[PET-OMat-S+D3(BJ) (machine-learned potential)] tin disulfide (Fd-3m): enthalpy of formation = -0.5 eV atom⁻¹; vs lab value: SnS2 (P-3m1): formation enthalpy -154 kJ/mol (298 K)
[vdW-DF2] ordered W0.5Mo0.5Te2 (Pmma), 2D form, layer count 1: enthalpy of formation = 0.1 eV atom⁻¹
[PET-OMAD-S (machine-learned potential)] ordered In0.5Ga0.5Sb (P3m1): enthalpy of formation = -0.1 eV atom⁻¹
[PBEsol] B4PN3 (P-43m): enthalpy of formation = -0.7 eV atom⁻¹
[PBEsol] Hf2SiGeO8 (Immm) (remark: doubtful: it includes the strain energy of another functional's geometry): enthalpy of formation = -2.8 eV atom⁻¹
[PBEsol] epsilon-lutetium sulfide: enthalpy of formation = -2.0 eV atom⁻¹
[LDA] Si6C4SnGe (P1): enthalpy of formation = 0.3 eV atom⁻¹
[PET-OMAD-S (machine-learned potential)] ordered PtGe0.5Si0.5 (Pmc21): enthalpy of formation = -0.6 eV atom⁻¹
[PET-MAD-S 1.6+D3(BJ) (machine-learned potential)] CaMgRb2F6 (Fm-3m): enthalpy of formation = -3.7 eV atom⁻¹
[LDA] In2AlN3 (Cmc21) (remark: doubtful: it includes the strain energy of another functional's geometry): enthalpy of formation = -0.8 eV atom⁻¹
[PET-OMat-S (machine-learned potential)] CoFe (R-3m): enthalpy of formation = 0.1 eV atom⁻¹
[LDA] tantalum iridium telluride (Pmn21), 2D form, layer count 1 (remark: doubtful: it includes the strain energy of another functional's geometry): enthalpy of formation = -0.2 eV atom⁻¹
[r2SCAN] Ru2PtAg (P3m1): enthalpy of formation = 0.1 eV atom⁻¹
[PET-MAD-S 1.6 (machine-learned potential)] Zr2Ag (I4/mmm): enthalpy of formation = -0.1 eV atom⁻¹
[MACE-MPA-0 (machine-learned potential)] ordered Si2.25Ge0.75N4 (P1): enthalpy of formation = -0.9 eV atom⁻¹
[PET-OMat-S (machine-learned potential)] Cu2GeSe4 (I-42m): enthalpy of formation = -0.2 eV atom⁻¹
[PET-MAD-S 1.6+D3(BJ) (machine-learned potential)] HfSeS (C2/m): enthalpy of formation = -1.7 eV atom⁻¹
[PBEsol] LaYAl2O6 (R32): enthalpy of formation = -3.4 eV atom⁻¹
[RPBE] Mg2HgZn2Te5 (R3m) (remark: doubtful: it includes the strain energy of another functional's geometry): enthalpy of formation = -0.5 eV atom⁻¹
[PBEsol] In2Ga2MgCdO8 (Pm): enthalpy of formation = -1.8 eV atom⁻¹
[PBE] ordered In0.8Ga0.2Sb (R3m): enthalpy of formation = -0.1 eV atom⁻¹
[PBEsol] pyrite-type palladium diselenide: enthalpy of formation = -0.3 eV atom⁻¹
[SevenNet-l3i5+D3(BJ) (machine-learned potential)] zinc fluoride (P6222): enthalpy of formation = -2.2 eV atom⁻¹; vs lab value: ZnF2 (P42/mnm): formation enthalpy -764.4 kJ/mol (298 K, fluorine bomb calorimetry)
[rev-vdW-DF2] ordered Si2.5Ge1.5C (I-4m2) (remark: doubtful: it includes the strain energy of another functional's geometry): enthalpy of formation = 0.3 eV atom⁻¹
[PBEsol] Ti4C3N (R-3m) (remark: doubtful: it includes the strain energy of another functional's geometry): enthalpy of formation = -1.2 eV atom⁻¹
[PW91] Pb2P2S7 (C2) (remark: doubtful: it includes the strain energy of another functional's geometry): enthalpy of formation = -0.4 eV atom⁻¹
[PET-MAD-S 1.6 (machine-learned potential)] CaZn5 (P6/mmm): enthalpy of formation = -0.3 eV atom⁻¹; vs lab value: formation enthalpy -138.1 kJ/mol, or -0.2386 eV/atom (ξ)
[PBEsol] TiSnO4 (Pmn21): enthalpy of formation = -2.4 eV atom⁻¹
[vdW-DF-cx] Pt2SSe2Te (P3m1), 2D form, layer count 1 (remark: doubtful: it includes the strain energy of another functional's geometry): enthalpy of formation = -0.3 eV atom⁻¹
[PBEsol] scheelite calcium tungstate: enthalpy of formation = -2.7 eV atom⁻¹; vs lab value: formation enthalpy -1645.2 kJ/mol, or -2.8419 eV/atom (scheelite, 298.15 K)
[r2SCAN] WMo3S6Se2 (Pm) (remark: doubtful: it includes the strain energy of another functional's geometry): enthalpy of formation = -0.9 eV atom⁻¹
[WC] PbSnBr4 (C2/m), sheet, 1 layer (remark: doubtful: it includes the strain energy of another functional's geometry): enthalpy of formation = -1.0 eV atom⁻¹